orthorhombic AgCNS by HLE17 → threshold energy for strong absorption (10 per micrometer) 4.493 eV, R(589 nm) 10.30 %, refractive index n (λ = 589 nm) 1.945, k (589 nm) 0.000, refractive index n (λ = 193 nm) 1.510, k (193 nm) 1.020